Computed values

| crystal | symmetry | theory | result |
|---|---|---|---|
| Cs11BaYZr5As12 | P1 | hybrid DFT (HSE06) | computed direct band gap 1.21 eV; computed band gap with SOC 1.20 eV |
| Cu3AsS2 | #44 | DFT (r2SCAN) | density ρ 5.39 g/cm³; E_compound − E_competing phases 108 meV atom⁻¹; cohesive energy 3.53 eV atom⁻¹; density of states at the Fermi level 0.64 per eV per atom |
| Zn2WO4 | C2/c | r2SCAN+U | net magnetic moment μ 0.00 μ_B/atom |
| TaOI3 | #11 | r2SCAN+rVV10 | shear modulus G 13 GPa; E-modulus 34 GPa |
| Zn2Pt2GeO8 | #12 | DFT (r2SCAN) | net magnetic moment μ 0.00 μ_B/atom |
| Li4Ag2PoTe2 | #164 | Meep, on r2SCAN+D4 with the gap of HSE06 | extinction ratio of the wire grid at 248 nm 44.8 dB; WGP transmittance at 248 nm 36 % |
| Ca2GeTeO7 | #74 | hybrid DFT (HSE06) | computed band-gap energy 3.79 eV |
| Ag2Au2SiSe4 | #23 | r2SCAN+rVV10 | average volume per atom 23.4 Å³/atom |